PBEsol ΔSCF on r2SCAN+rVV10 geometries run on pristine Cu(111), surface Cu atom (bonded to 9 Cu, and to O of the adsorbate; level with the adsorbate-free surface's top heavy atom; one of 5 alike) beside reacted H2O2 (split into 2 × OH (on Cu)), adsorbed at an areal density of 1.14/nm² (remark: other products may be lower) finished: core-level Cu 2p3/2 binding energy (from the Fermi level, calibrated to one measured line) = 932.42 eV, core-level Cu 2p3/2 binding-energy shift (relative to the substrate's own line) = -0.39 eV